According to HLE17, W2Mo2SeS7 (P1) has a directionally averaged hole effective mass (harmonic mean) of 0.864 m₀.